Calculated properties

wurtzite AlN alloyed with Zn and W at 12.5% and 4.17% of the cation sites, respectively, zero external stress, random alloy modelled by one Al40Zn6W2N48 SQS; r2SCAN+rVV10; effective coordination number (ECN) of Al: 3.9; average bond length lav of Al: 1.886 angstrom; effective coordination number (ECN) of Zn: 3.9; average bond length lav of Zn: 2.021 angstrom; effective coordination number (ECN) of W: 3.9; average bond length lav of W: 1.871 angstrom
gaseous PtCl3⁻, singlet, anion of: platinum trichloride; ωB97X-D3(BJ); energy of zero-point vibrations: 0.088 eV
Si(100)-2×1:Cl, with a single Cl on every dimer atom, reaction MoO2Cl2 → MoOCl* + O* + Cl* (in which further bonds part too, opening one of the surface's Si-Si bonds, with one of its O inserted into a bond of the surface), 10 Pa gas pressure, 1.18 nm² cell; transition-state theory on r2SCAN+rVV10 (remark: this method missed its lab check on sticking probabilities; a lower path may exist; a structure isn't fully relaxed; its electronic state is in doubt; other bonds change too; the saddle may be that of another motion; with estimated vibrations); log₁₀ of the Arrhenius prefactor for the surface reaction starting from the adsorbed state, in s⁻¹, at 250 °C: 10.9; lg(k/s⁻¹) for the reaction starting from the adsorbed state, 250 °C: -2.5
IGZO (space group #10), Zn_Ga–Zn_Ga, Ga and Zn ordered in rows, charge -1, spin 1/2, about Cs symmetry, nucleus: Zn with 4 O at 1.96 to 2.04 Å, part of the defect, 2.04 Å from the atom with the most spin, mean of 2 alike; HSE06; ⁶⁷Zn quadrupolar coupling constant CQ: 13.5 MHz; electric field gradient asymmetry parameter: 0.52; Voronoi spin population of the atom: -0.003 electrons; s contribution to the site's PAW-sphere spin magnetisation: -0.003 electrons; spin-up minus spin-down p occupation in the atom's PAW sphere: -0.005 electrons; integrated d spin density inside the atomic PAW sphere: 0.005 electrons
zinc-blende GaAs (space group F-43m), As on Ga's site next to interstitial H, charge +1, atom: As with 4 As at 2.48 to 3.05 Å, part of the defect; PBEsol ΔSCF on r2SCAN geometries (remark: such values missed their lab check; one k-point can split like atoms by about 0.3 eV); As 3d core-level shift relative to the perfect crystal: 1.18 eV
Ta(110) with a top layer of composition Ta0.75Ti0.25; PBEsol (remark: the added element's arrangement is assumed); vacuum work function: 4.75 eV
cadmium telluride, relaxation time approximation (RTA), T = 300 K; HSE06 (partly with r2SCAN force constants) + Boltzmann transport (3- and 4-phonon and isotope scattering); upper cutoff frequency for 10% of the cumulative phonon thermal conductivity: 0.28 THz; upper cutoff frequency for 50% of the cumulative phonon thermal conductivity: 0.76 THz; upper cutoff frequency for 90% of the cumulative phonon thermal conductivity: 1.8 THz
OH-terminated amorphous SiO2 (4.1 OH nm⁻²), reaction [C8H11O2Si]* + Ru(tmm)(CO)3 → [C8H11O2Si]Ru(tmm)(CO)2* + CO (Ru(tmm)(CO)3 = tricarbonyl(trimethylenemethane)ruthenium) at a full inhibitor layer of trimethoxy(phenyl)silane (bound by SiPh(OMe)3 + H* → SiC8H11O2* + CH4O; 2.1 per nm²), less one molecule per cell,, in-plane cell area 1.45 nm²; rev-vdW-DF2//r2SCAN+rVV10 (remark: not checked against measurements; one patch of a glass that a learned potential made; the reference layer relaxed to a lower form; the slab has a lower form); reaction energy with the products still adsorbed, referenced to the separated reactants: 1.42 eV
Er-doped tetragonal (P42/nmc) HfO2 with Er on 18.8% of cation sites and compensating vacancies on 4.69% of O sites, zero external stress, random alloy modelled by one Hf26Er6O61 SQS; r2SCAN (remark: not checked against measurements; the tetragonal cell is distorted, and is tetragonal only on average; the cell is held, and may deform if free; nearer to cubic than to tetragonal); mean electronic dielectric constant: 4.57
TiN(001)/a-Ta2O5/TiN(001) stack, O atom (bonded to 2 Ta at 1.93 to 2.17 Å and 1 Ti at 2.21 Å; 2.2 Å into the amorphous Ta2O5 from the electrode's outer plane) in a stack; LAK ΔSCF on r2SCAN geometries (remark: atoms' shifts narrowly missed their lab check; one small model of the interface; the shift's zero is unsure by a few tenths of an eV); O 1s peak shift toward higher binding energy from the average position in a-Ta2O5 at 3 to 5.5 Å from the metal surface: 0.08 eV
clean (111) facet of Cu, reaction Ru(EtCp)2 → Ru(EtCp)* + EtCp* (Ru(EtCp)2 = bis(ethylcyclopentadienyl)ruthenium) at a full inhibitor layer of butylamine (bound by BuNH2 → C4H10N* + ½ H2; 6.1 per nm²), less one molecule per cell,, in-plane cell area 1.48 nm²; rev-vdW-DF2//r2SCAN+rVV10 (remark: not checked against measurements; from a constrained structure, not a true saddle; the inhibitors move aside, over an unknown barrier); ETS − E(separated reactants): 5.90 eV; ΔE‡ (from the adsorbed state): 6.57 eV; ΔE‡ shift of the TS level by the inhibitor (inhibited − uninhibited, best site on each): 5.80 eV
tetragonal (P42/nmc) HfO2 with Te on 3.12% of the cation sites, stress-free, one quasi-random Hf31TeO64 cell; HSE06 (remark: not checked against measurements; the tetragonal cell is distorted, and is tetragonal only on average; the cell is held, and may deform if free); mean electronic dielectric constant: 4.46
amorphous Al2O3 with 7.2 OH per nm², reaction [C5H7O2]* + Mo(NtBu)2(NMe2)2 → NMe2* + [C5H7O2]Mo(NtBu)2(NMe2) (Mo(NtBu)2(NMe2)2 = bis(tert-butylimido)bis(dimethylamido)molybdenum) at a full inhibitor layer of acetylacetone (enol) (bound by Hacac + OH* → C5H7O2* + H2O; 3.6 per nm²), 1.11 nm² cell; r2SCAN+rVV10 (remark: not checked against measurements; a lower path may exist; from a constrained structure, not a true saddle; one patch of a glass that a learned potential made; the slab has a lower form); ETS − E(separated reactants): 5.34 eV
aqueous-phase reaction of HF2⁻ with Si(OH)3-SiH3 (Si cluster model) that breaks the Si-Si bond, 1 further explicit water, etchant at 1 mol/L, associative path; ωB97M-V/SMD//B3LYP-D4 (remark: this method missed its lab check; the change with temperature is unreliable; with so few waters the separated reactants lie too high, so the etchant seems too reactive); Gibbs free energy barrier at 80 °C (largest rise from the reactants or any preceding minimum): 57.0 kJ mol⁻¹; common logarithm of the transition-state theory (TST) rate per bond per second in 1 molar etchant at 80 °C: 4.4
clean GaN(10-10) slab, surface Ga atom (bonded to 3 N, and to N of the adsorbate; level with the adsorbate-free surface's top heavy atom; Ga-N 1.87 to 1.98 Å, Ga-adsorbate N 2.04 Å; one of 2 alike) beside the adsorbed product of the step Hf(NMe2)4 → Hf(NMe2)3* + NMe2*, areal coverage of 1.01 per square nanometer; HSE06 ΔSCF on r2SCAN+rVV10 geometries (remark: its lab check passed, but had no case like this; its calibration, in a metal, may not carry over; the product may have lower forms); EB(Ga 2p3/2) (adsorbate-free surface E_vac = 0, calibrated to one experimental line): 1121.63 eV
a 5-atom Ta cluster on Mo(110), lowest form found, unreacted with the surface; r2SCAN+rVV10 (remark: this method missed its lab check); cluster binding energy per atom vs. separated adatoms on the surface (positive = bound): 0.64 eV; energy cost of splitting off one atom as an isolated adatom: 0.61 eV; energy per atom relative to the bulk metal: 0.59 eV; mean adsorption energy per atom relative to free atoms (positive = exothermic): 7.72 eV; energy to split into supported clusters of 3 and 2 atoms: 1.13 eV
gaseous AlC6H16N in the saturated vapor over solid Al2(NiPr2)2H4, C2/c molecular crystal with 2 formula units in the primitive unit cell; rev-vdW-DF2 (remark: this method missed its lab check on differences between like compounds; melting and decomposition are ignored; this method overstates metal-organics' vapor pressures, on average over tenfold; a very soft mode may overstate the entropy and pressure; this functional's sublimation energies depend on the pseudopotentials); equilibrium mole fraction at the temperature corresponding to a vapor pressure of 1 mmHg: 0.0028
aqueous-phase reaction of NH2O⁻ with Si(SiH3)(OH)2-SiH3 (Si cluster model) that breaks the Si-Si bond, microsolvated by 3 extra waters, 1 mol/L etchant, associative route; PBE0-D3(BJ)/SMD//B3LYP-D4 (remark: this method missed its lab check); Gibbs free energy barrier at 25 °C (largest rise from the reactants or any preceding minimum): 39.4 kJ mol⁻¹; common logarithm of the transition-state theory (TST) rate per bond per second in 1 molar etchant at 25 °C: 5.9
H3O⁺-mediated Si–C bond hydrolysis in SiF3–CH3 (low-k SiCOH cluster model) in aqueous solution, microsolvated by 4 extra waters, 1 mol/L etchant, associative route; ωB97M-V/C-PCM//B3LYP-D4 (remark: this method missed its lab check; probably too high, as the hydronium must stay beside the bond); G_rel of the reactant complex (RC) at 25 °C, with the infinitely separated reactants set to zero: 36.9 kJ mol⁻¹; Gibbs free energy of the first transition state (Si-O bond formation and H transfer) relative to the separated reactants at 25 °C: 96.8 kJ mol⁻¹; free energy of the adduct intermediate relative to the isolated reactants at 25 °C: 95.7 kJ mol⁻¹; Gibbs energy of the second transition state relative to the separated reactants (Si-O forms, Si-C breaks and H transfer, 25 °C): 183.5 kJ/mol; Gibbs free energy of the product complex relative to the separated reactants at 25 °C: -31.4 kJ mol⁻¹
the gas-phase dissociative ionization e⁻ + Mo(NtBu)(NMe2) → Mo(NtBu)⁺ + NMe2 + 2 e⁻; r2SCAN-D4//ωB97X-D3(BJ) (remark: not checked against measurements); reaction threshold energy from thermochemistry at 0 K: 9.33 eV
clean (0001) facet of Ru, reaction HfCp(NMe2)3 → C11H22HfN3* + H* (by C-H scission; HfCp(NMe2)3 = (cyclopentadienyl)tris(dimethylamido)hafnium) at a full inhibitor layer of bis(dimethylamino)dimethylsilane (bound by SiMe2(NMe2)2 → SiC6H17N2* + ½ H2; 1.9 per nm²), 10 Pa gas pressure, 1.57 nm² cell; transition-state theory on rev-vdW-DF2//r2SCAN+rVV10 (remark: not checked against measurements; an unconfirmed saddle; the inhibitors move aside, over an unknown barrier; with estimated vibrations); Arrhenius Ea of the reaction from the adsorbed state at 250 °C: 1.01 eV; lg(k/s⁻¹) for the reaction starting from the adsorbed state, 250 °C: -1.4; log kb (base 10, backward reaction, s⁻¹) at 250 °C: 7.0; base-10 logarithm of the reactive sticking coefficient, 250 °C: -15.2
gaseous silylene (SiH2), Si atom (bonded to 2 H), single molecule in vacuum; r2SCAN on r2SCAN+rVV10 geometries; Si Bader charge (ground state): 1.31 e; Bader charge of Si with the core hole (hole charge included): 1.23 e
gaseous HfCp(OMe)2⁺, singlet, cation of: (cyclopentadienyl)dimethoxohafnium; ωB97X-D3(BJ); energy of zero-point vibrations: 4.602 eV
vacancy-compensated Gd-doped Pca2₁ Hf0.5Zr0.5O2, Gd on 12.5% of cation sites and vacancies on 3.12% of O sites, (111) film, εxx = εyy = -2%, single SQS cell (Hf14Zr14Gd4O62); r2SCAN+rVV10; effective coordination number (ECN) of Gd: 6.9; average bond length lav of Gd: 2.312 angstrom; effective coordination number (ECN) of Hf: 6.5; average bond length lav of Hf: 2.113 angstrom; effective coordination number (ECN) of Zr: 6.6; average bond length lav of Zr: 2.135 angstrom